Computed values

V_O + S near the interface of o-Hf0.5Zr0.5O2(100) on amorphous SiO2, in o-Hf0.5Zr0.5O2, 0.3 Å away from interface 1; TASK (remark: one site in one model; the passivant doesn't stay bonded at the defect; the defect moves or rebonds away from this site; includes a wider rearrangement of the stack; its depth differs with its charge; the same calculation in HSE06 missed its lab check); E_t − E_V (+5/+4, o-Hf0.5Zr0.5O2): 1.29 eV
a-GaZnO (Ga:Zn = 2:1), O atom (bonded to 3 Ga; 2.92 Å from the defect) at interstitial H (charge -1; as a hydroxyl; nearest metals Ga at 2.5 Å, Ga at 2.7 Å, Ga at 3.1 Å, Ga at 3.3 Å and Ga at 3.3 Å); DFT (r2SCAN) (remark: such values missed their lab check; a learned potential made the glass; metals trap two of the electrons; includes a lasting rearrangement of the glass); ¹⁷O quadrupole coupling constant (C_Q): 5.59 MHz; EFG asymmetry parameter η: 0.31
hafnium silicide Hf2Si (space group I4/mcm), randomly placed Hf vacancies, 9% of Hf sites, equivalent to 6.2 per 100 total lattice sites; DFT-PBEsol (remark: not fully relaxed); density: 10.9 g cm⁻³; ΔV/V_0 vs. the defect-free crystal with equal site count (uncertainty ≥ 0.5 percentage points): -1.3 %
the aqueous cleavage of the In-O bond of In(OH)2(H2O)-OSi(OH)3 (a cluster model of a silicate of In) by HF with H3O⁺, 3 further explicit waters, etchant at 1 mol/L, its parts already together, a path on which the metal first binds the new group; ωB97M-V/SMD//B3LYP-D4 (remark: this method missed its lab check; includes the metal's uptake of water; the metal may hold too few waters; forms with a further bridge, which can be much lower, were left out); electronic energy of the product complex relative to the isolated reactants: -182.8 kJ/mol
a-SiO2 (low density) containing one interstitial Ni atom, q = +2, ensemble mean over amorphous models, lowest-energy site in each; DFT (r2SCAN) (remark: this method missed its lab check; the glass is a bond-switching model); shortest Ni–X distance (X = any atom): 1.98 Å
bixbyite Dy2O3, interstitial Ag; DFT (r2SCAN) (remark: the guest may have taken a host atom's site; this charge state isn't settled); Bader charge of the Ag atom in charge state -2: -0.52 e
OH-terminated amorphous SiO2 (4.1 OH nm⁻²), reaction (O)2Sn(NMe2)2* + H2O → (O)2Sn(NMe2)(OH)* + HNMe2 (co-reactant's ligand exchange; following O-H* + Sn(NMe2)4 → O-Sn(NMe2)3* + HNMe2 and then O-H* + O-Sn(NMe2)3* → (O)2Sn(NMe2)2* + HNMe2; the grafted Sn is bonded to two O of the surface), 1.45 nm² surface cell; HSE06-D3(BJ)//r2SCAN+rVV10 (remark: one patch of a glass that a learned potential made); calculated thin-slab band gap including surface states before the reaction: 4.35 eV; slab HOMO energy vs. vacuum before reaction: -6.33 eV; slab ε_LUMO referenced to the vacuum level (before reaction): -1.99 eV; calculated band gap E_g of the thin slab with surface states at the transition-state geometry: 3.95 eV; calculated HOMO–LUMO gap of the thin slab after reaction (including surface states, any gaseous by-product removed): 4.20 eV; post-reaction HOMO level of the slab relative to E_vac (any gaseous by-product removed): -6.48 eV
a-InGaO (In:Ga = 2:1), In atom (bonded to 5 O; to 6 O without the defect; 2.44 Å from the defect) at an O vacancy (charge 0; the missing O was bonded to 4 In; nearest metals In at 1.7 Å, In at 1.9 Å, In at 2.3 Å, In at 2.4 Å and Ga at 3.5 Å); LAK on r2SCAN geometries (remark: such values missed their lab check, which had only other elements; a learned potential made the glass; it may ionize in a larger cell); quadrupole coupling constant C_Q of ¹¹⁵In: 246 MHz
amorphous In-Ga-Zn-O (In:Ga:Zn = 3:2:1), In atom (bonded to 5 O; to 6 O without the defect; 2.19 Å from the defect) at an O vacancy with one H 2.8 Å away (charge -1; as H on metal; the missing O was bonded to 4 In; the metals nearest to the vacant site are In at 1.7 Å, In at 2.0 Å, In at 2.2 Å, In at 2.4 Å and Ga at 3.4 Å); LAK on r2SCAN geometries (remark: such values missed their lab check, which had only other elements; a learned potential made the glass; it may ionize in a larger cell; metals trap two of the electrons, and in HSE06 such forms are almost never as stable as charge +1); quadrupole coupling constant C_Q of ¹¹⁵In: 322 MHz
bare Rh(111) substrate, ordered monolayer of the alcohol C18H38O (R-OH → RO* + ½ H2, R = octadecyl), 4.02 molecules/nm², 1 per cell; rev-vdW-DF2 (remark: this kind of calculation missed its lab check; such tilts were far too large); polar angle of the tail axis measured from the substrate normal: 45 degrees
the reaction Ni(iPr-dad)2(g) + 9 HCHO(g) → Ni(s) + 7 CH3CCH(g) + 4 HCN(g) + 9 H2O(g), iPr-dad: 1,4-diisopropyl-1,4-diazabutadiene; rev-vdW-DF2 (remark: this method missed its lab check, putting depositions too far uphill); ΔE_rxn (electronic): 9.90 eV; Gibbs reaction energy at 200 °C, all gases at 1 bar each: 1.18 eV; Gibbs reaction energy at 300 °C, all gases at 1 bar each: -0.52 eV; Gibbs reaction energy at 400 °C, all gases at 1 bar each: -2.20 eV
a-InGaZnO4 (6.9 OH/nm²), band of the bend of OH bonded to Ga and In (the higher in wavenumber of 2 such; one mode per cell) at the reacting site before the step O-SiH3* + H2O → O-SiH2(OH)* + H2 (earlier: SiH3(NiPr2) binds at O-H and loses NiPr2 as HNiPr2), 1.2 nm² supercell; r2SCAN+rVV10 (remark: not checked against measurements; one small patch, and a learned potential made the glass); out-of-plane IR intensity per cell: 7.0 km/mol
zinc-blende Si0.5Ge0.5, interstitial W, an ordered alloy, charge +1, spin 1/2, about C3v symmetry, nucleus: Ge with 4 Si at 2.40 to 2.52 Å and 1 W at 2.79 Å, 2.79 Å from the atom with the most spin, mean of 3 alike; hybrid DFT (HSE06) (remark: sensitive to the k-mesh); ∫(ρ↑ − ρ↓) dV over the atom's Voronoi cell: 0.070 electrons; local s-channel spin population (PAW-sphere projection): 0.002 electrons; N_p↑ − N_p↓ in the atom's PAW sphere: 0.040 electrons; d-projected spin magnetization within the atom's PAW sphere: -0.001 electrons
MgO(100) slab, bare before O was replaced by 2 F at 5.7 per nm², recoil ejection of Mg from the surface, Mg given 13.44 eV along the outward surface normal, 1 Mg-O and 4 Mg-F bonds to the rest of the surface, Δz = 0.16 Å below the highest atom, 1.41 nm² cell, 0 K, single run; r2SCAN molecular dynamics; kinetic energy of the magnesium atom's motion normal to the surface at 5.29 fs into the trajectory: 12.44 eV; kinetic energy of the magnesium atom's motion normal to the surface at 10.91 fs into the trajectory: 10.28 eV; kinetic energy of the magnesium atom's motion normal to the surface at 16.14 fs into the trajectory: 8.01 eV; kinetic energy of the magnesium atom's motion normal to the surface at 23.41 fs into the trajectory: 5.66 eV; kinetic energy of the magnesium atom's motion normal to the surface at 32.16 fs into the trajectory: 3.83 eV; kinetic energy of the magnesium atom's motion normal to the surface at 40.87 fs into the trajectory: 2.77 eV
monoclinic HfO2, complex formed by interstitial H and an In-on-Hf substitution, charge +1, spin 1/2, about C1 symmetry, nucleus: O with 2 Hf at 2.06 to 2.09 Å and 1 In at 2.07 Å, 2.72 Å from the atom with the most spin; PBEsol on HSE06 geometries; ¹⁷O isotropic hyperfine coupling constant: -4.82 MHz; electron–nuclear dipolar coupling constant T for ¹⁷O (A∥ = A_iso + 2T): -6.04 MHz; electric quadrupole interaction constant eQV_zz/h of O-17: -2.73 MHz; ∫(ρ↑ − ρ↓) dV over the atom's Voronoi cell: 0.037 electrons
(111)-oriented polar orthorhombic Hf0.5Zr0.5O2 (space group Pca2_1) between short-circuited (0001)-oriented ruthenium electrodes, 6 cation planes thick, ordered alloy, hcp Ru strained to fit the film, abrupt single-domain model, polarization counted from cubic fluorite, with V in place of all the outermost cations and 1/2 O added for each outermost cation at its top interface; LDA on r2SCAN+rVV10 geometries (remark: not checked against measurements); energy difference between the two polarisation directions (upward minus downward): -0.52 J m⁻²